Computed values

crystal & space group & case & theory & remark & result \\
\hline
Mg at the Σ9 (111)/(-1-15)[1-10] asymmetric tilt grain boundary in fcc Cu & - & substituting for Cu 1.2 Å from the boundary plane, one solute atom per 1.00 nm² & DFT (r2SCAN) & this method missed its lab check & ΔE_seg (bulk Cu substitutional reference, negative = exothermic segregation) -0.35 eV \\
B on the Al site at the 180° domain boundary on the (10-10) plane in wurtzite AlN & - & IDB*-type zigzag wall, +2% biaxial c-plane strain, defect charge 0, wall area per defect 93 Å² & r2SCAN on r2SCAN+rVV10 geometries & not checked against measurements & Eb to the domain wall (positive if attractive) 0.098 eV; magnitude of the defect energy difference between the two domains 0.000 eV \\
O vacancy with added Cl near the interface of orthorhombic Hf0.5Zr0.5O2(100) on amorphous SiO2 & - & offset 0.3 Å from interface no. 1 toward the interior of the orthorhombic Hf0.5Zr0.5O2 & DFT (r2SCAN) & one site in one model; includes a wider rearrangement of the stack; not checked against measurements & passivation reaction energy (negative if exothermic) exchanging atoms with Cl2 molecules (Fermi level at mid-gap of orthorhombic Hf0.5Zr0.5O2) -1.15 eV; passivation reaction energy (negative if exothermic) from HCl, releasing 1/2 H2 (Fermi level at mid-gap of orthorhombic Hf0.5Zr0.5O2) -0.18 eV \\
gas-phase reaction Ru(Me-amd)2(CO)2 + H2 → RuH(Me-amd)(CO)2 + HMe-amd & - & Me-amd: N,N'-dimethylacetamidinato & PBE0-D3(BJ) & not checked against measurements & enthalpy change of the reaction at 298 K 47.5 kJ mol⁻¹; reaction entropy at 298 K and 1 bar 74 J/(mol K) \\
Mo monomer at an A step (square microfacet) on Rh(111) & - & - & transition-state theory on r2SCAN+rVV10 with PBEsol's prefactor & this method missed its lab check on barriers; the adatom is metastable, as it's lower once it enters or rearranges the surface; the slab's magnetism may be an artefact & single-path hop rate of a step-attached adatom along the step foot at 25 °C 0.035 s⁻¹; single-path hop rate of a step-attached adatom along the step foot at 100 °C 23 s⁻¹; single-path hop rate of a step-attached adatom along the step foot at 250 °C 39000 s⁻¹; single-path hop rate of a step-attached adatom along the step foot at 400 °C 2.4e+06 s⁻¹ \\
amorphous indium gallium zinc oxide (In:Ga:Zn = 2:1:2 in atomic ratio) with interstitial oxygen & - & site relaxing to a peroxide at q = 0, with O–Ga = 1.98 Å and O–In = 2.24 Å on one O, O–Zn = 1.95 and 1.99 Å on the other & hybrid DFT (HSE06) & a learned potential made the glass; not checked against measurements, and a related check on crystals missed; one site in one model & (0/2−) transition level above the valence band 1.39 eV \\
gaseous Sn(OMe)4 & - & name: tetramethoxotin & PBE0-D3(BJ)//ωB97X-D3(BJ) & not checked against measurements & VIE 9.61 eV; IP_ad 9.10 eV; adiabatic electron affinity EA_ad 1.19 eV; first VDE of the corresponding monoanion 2.52 eV \\
dissociative electron attachment to gas-phase NbOCl3 yielding NbCl3⁻ + O & - & - & PBE0-D3(BJ)//ωB97X-D3(BJ) & not checked against measurements & thermochemical threshold at 0 K 5.18 eV \\
C11b-phase WSi2 bicrystal boundary of symmetric tilt type, with grain boundary plane (109) and rotation axis [010] & - & - & RPBE & not checked against measurements & EGB 1.859 J m-2 \\
wurtzite GaN & P63mc & C on N's site, in the growth that favours it most, with chemical potentials relative to the elements of 0 eV for C and -1.3 eV for N & r2SCAN with HSE06 band edges & the defect may not keep this charge in a larger cell; not checked against measurements & charge-state +1 formation energy (EF at the VB maximum) 2.68 eV \\
bare (110) face of tungsten & - & reaction [C4H11O3P]* + Ru(tmm)(CO)3 → [C4H11O3P]Ru(tmm)(CO)2* + CO (Ru(tmm)(CO)3 = tricarbonyl(trimethylenemethane)ruthenium) at a full inhibitor layer of butylphosphonic acid (bound by BuPO3H2 → PC4H10O3* + ½ H2; 5.4 per nm²), 1.48 nm² slab cell, gas phase at 10 Pa & transition-state theory on rev-vdW-DF2//r2SCAN+rVV10 & not checked against measurements; from a constrained structure, not a true saddle; the final products' energy is unknown; with estimated vibrations & log10 of the net rate per site in s⁻¹ at 150 °C, ignoring competing reactions -77.9; log10 of the net rate per site in s⁻¹ at 250 °C, ignoring competing reactions -63.7; log10 of the net rate per site in s⁻¹ at 350 °C, ignoring competing reactions -53.9 \\
α-Al2O3 (0001) (hydroxylated, bridging OH: 15.3 nm⁻²) & - & C atom (in C10H24MoN3; bonded to N and 3 C; one of 2 alike) of the adsorbed product of the step O-H* + Mo(NtBu)2(NMe2)2 → O-Mo(NtBu)2(NMe2)* + HNMe2, areal coverage of 0.73 per square nanometer & r2SCAN on r2SCAN+rVV10 geometries & the product may have lower forms & Bader charge on C in the ground state 0.47 e; final-state Bader charge of C, including the core-hole charge -0.66 e; Bader electrons gained by the adsorbate upon core-hole creation (overestimates the charge transfer) 0.14; range of initial-state C 1s core-level shifts among like atoms (max − min) 0.07 eV \\
SmScO3 crystallized in a perovskite lattice & - & relaxed to zero stress, Pnma symmetry, referred to the pseudocubic cell with a ≤ b ≤ c & DFT (PBEsol) & the same calculation in PBEsol on the r2SCAN+rVV10 structure missed its lab check & high-frequency dielectric constant along a 4.72; relative permittivity at optical frequencies for E ∥ b 4.98; high-frequency dielectric constant along c 4.98 \\
amorphous SiO2 film surface with an areal OH density of 4.1/nm² & - & HfCl4 adsorbed on a full inhibitor layer of CF3COOH (bound by CF3COOH + OH* → C2O2F3* + H2O; 3.4 per nm²), less one molecule per cell,, 1.45 nm² supercell & transition-state theory on r2SCAN+rVV10 & not checked against measurements; one patch of a glass that a learned potential made; the slab has a lower form; with estimated vibrations & Arrhenius activation energy Ea,des for desorption of the intact molecule, T = 250 °C 0.96 eV; log10 A (s⁻¹), molecular desorption, 250 °C 17.8; base-10 logarithm of the rate constant for desorption of the intact molecule in s⁻¹ at 150 °C 6.4; base-10 logarithm of the rate constant for desorption of the intact molecule in s⁻¹ at 250 °C 8.6; base-10 logarithm of the rate constant for desorption of the intact molecule in s⁻¹ at 350 °C 10.0 \\
gaseous Ti(C10H18P3)2 (C10H18P3 has SMILES CC(C)(C)c1p[p-]c(C(C)(C)C)p1) & - & from the crystal with space group C2221, 2 formula units per primitive cell, an ordered model of a disordered crystal & rev-vdW-DF2 & - & dipole moment μ 2.26 D; mean bond length ⟨d(Ti–P)⟩ 2.543 Å; mean bond length ⟨d(Ti–C)⟩ 2.407 Å \\
the reaction HCOOH* → HCOO* + H* on Mo(110) precovered with 5.3 Br per nm² & - & 1.12 nm² cell & harmonic transition-state theory on rev-vdW-DF2 & this method missed its lab check on clean surfaces' barriers; the layer rearranges into a higher form than its reference, and a lower one may exist; any barrier to entering the layer is left out & decadic logarithm of the reactive sticking coefficient at 300 °C in the absence of blocking by the layer 0.0 \\
hydroxylated m-HfO2(-111) surface (OH coverage: 2.3 nm⁻² terminal, 2.3 nm⁻² bridging) & - & band of the O-H stretch of hydrogen-bonded OH bonded to two Hf (3 modes per cell) at the reacting site before the step O-H* + HfI4 → O-HfI3* + HI, cell area 1.3 nm² & DFT (PBEsol) & - & average length of the bonds undergoing the stretching vibration 1.030 Å \\
host-network oxygen near the interface of a-In2O3 covered by a-HfO2 & - & 0.5 Å into the amorphous In2O3 from interface 2, total charge +1, reaction: O-H → H on another O, sought towards the channel's middle & hybrid DFT (HSE06) & one path at one site in one model; the products have a lower arrangement; not checked against measurements & reverse energy barrier 0.14 eV; energy change of the reaction (products minus reactants) 0.28 eV \\
polar orthorhombic (Pca21) ZrO2 with Y on 6.25% of the cation sites and compensating vacancies on 1.56% of the O sites & - & in-plane lattice fixed to the polar phase's (111) plane at -2% biaxial strain, most stable orientation of this phase, one Zr30Y2O63 special quasirandom structure & r2SCAN+rVV10 & not checked against measurements & smallest of the three pseudocubic lattice parameters 5.053 Å; length of the middle pseudocubic axis 5.082 Å; max(apc, bpc, cpc) 5.231 Å \\
amorphous SiO2 capped with amorphous HfO2 & - & Hf atom (bonded to 6 O at 1.92 to 2.28 Å; 2.9 Å from the defect's centre; 0.4 Å into the amorphous HfO2 from the interface) at interstitial H (charge +1; 2.1 Å into the amorphous SiO2 from the interface) in a stack & r2SCAN ΔSCF on HSE06 geometries & atoms' shifts narrowly missed their lab check; one small model of the interface; the frozen core made Hf's shifts 21% too large in test molecules & Hf 4f core-level shift with respect to the mean binding energy in the interior of a-HfO2 without the defect 0.51 eV \\
an antiparallel bilayer of ZrSe2 in AbC AcB stacking & - & at +4% biaxial strain, sites lettered from the bottom, anions in capitals & rev-vdW-DF2 & not checked against measurements & electrostatic potential jump from the vacuum below to the vacuum above 47.2 mV; in-plane rigid-layer mode frequency 13.6 cm⁻¹; rigid-layer breathing mode frequency 31.5 cm⁻¹; avg. ESP at upper-layer atoms minus avg. ESP at lower-layer atoms 39.1 mV \\
splitting of surface-bound HI into adsorbed hydrogen and iodine atoms on Al-terminated Al3Ti(110) & - & - & RPBE//rev-vdW-DF2 & not checked against measurements & ΔrE for separately adsorbed species -1.28 eV \\
the aqueous oxidation of the Si-Si bond of Si(SiH3)2F-SiH3 (a cluster model of silicon) by H2O2 & - & 3 further explicit waters, etchant at 1 mol/L, multistep oxidation & ωB97M-V/SMD//B3LYP-D4 & this method missed its lab check & reactant complex (RC) electronic energy relative to infinitely separated reactants -31.6 kJ mol⁻¹; relative electronic energy of TS1 (Si–O formation and H transfer, separated reactants set to zero) -4.9 kJ mol⁻¹; electronic energy of the intermediate (IM, adduct) relative to the separated-reactant asymptote -5.5 kJ mol⁻¹; electronic energy of the second transition state relative to the separated reactants (Si-O forms, Si-Si breaks, O-O breaks and H transfer) 16.0 kJ/mol; electronic energy of the product complex relative to the isolated reactants -558.8 kJ mol⁻¹ \\
formation of the POF⁺/F⁻ ion pair in electron collisions with free POF2 molecules & - & - & CCSD(T)//ωB97X-D3(BJ) & not checked against measurements & thermochemical threshold at 0 K 11.76 eV \\